hydroxylated (-111) face of monoclinic-phase HfO2 with singly coordinated OH at 2.3 nm⁻² and bridging OH at 2.3 nm⁻², band of the bend of OH bonded to two Hf (the lower in wavenumber of 2 such; 2 modes per cell) at the reacting site after the step O-H* + MoF6 → O-MoF5* + HF, cell area 1.3 nm² | rev-vdW-DF2 (remark: not checked against measurements; other bonds also changed, which the equation doesn't show; the product may have lower forms) | infrared intensity (per cell, field normal to the surface) 25 km/mol
otherwise H-covered Ge(001)-2×1, reaction GeCl4(g) → GeCl3* + Cl* (dissociative adsorption; GeCl3 goes to the Sn atom and Cl to the Ge atom) at neighbouring atoms of two dimers in one row (bare Ge and bare Sn), 2.56 nm² cell | transition-state theory on HSE06-D3(BJ)//r2SCAN+rVV10 (remark: r2SCAN+rVV10 missed its lab check on barriers; a lower path may exist) | log10 of the rate of crossing the barrier in s⁻¹ (from the gas at 1 Torr, per free site, 300 °C) 3.2 | log10 of the rate of crossing the barrier in s⁻¹ (from the gas at 1 Torr, per free site, 400 °C) 3.0 | log10 of the rate of crossing the barrier in s⁻¹ (from the gas at 1 Torr, per free site, 500 °C) 2.9 | log10 of the rate constant of crossing the barrier in s⁻¹ (from the adsorbed state, 300 °C) 9.0 | log10 of the rate constant of crossing the barrier in s⁻¹ (from the adsorbed state, 400 °C) 9.5 | log10 of the rate constant of crossing the barrier in s⁻¹ (from the adsorbed state, 500 °C) 9.9